First-principles data

We ran r²SCAN on the Y<sub>Zr</sub>–H<sub>i</sub> complex in HZO [Pc] (polar orthorhombic, layer-by-layer Hf/Zr ordering on (001), defect charge -2) (remark: such values missed their lab check, which had only other elements; the frozen core may make Hf's shifts 10 to 20% too large) and found that its initial-state Hf 4f binding-energy shift from the perfect crystal (one atom 2.6 Å from the defect's centre) is -0.45 eV.